Simulation summary

When F substituting for O in YCu3O4 (space group Pm-3n) (1 in 16) is calculated with r2SCAN, the density of states N(E) averaged over approximately EF ± 0.4 eV is 0.387 states/eV per atom.

We ran LDA on a neutral Pt interstitial in Mg3Pt3Al2 (space group P63/mcm) (32-atom cell) and found that its density of states N(E) averaged over approximately EF ± 0.4 eV is 0.349 states/eV per atom.

We ran PBEsol on Au substituting for Ru (Au(Ru)) (next to 4 Al, 1 Pt, 5 Ru and 4 Ti) in Al3Pt2Ru2Ti (space group No. 99) (1 in 8) and found that its density of states N(E) averaged over approximately EF ± 0.4 eV is 0.425 states/eV per atom.

We ran HSE06 on Pb substituting for Mg (Pb(Mg)) (next to 9 In and 3 Mg) in In3Mg4 (space group No. 176) (1 in 16) and found that its density of states N(E) averaged over approximately EF ± 0.4 eV is 0.393 states/eV per atom.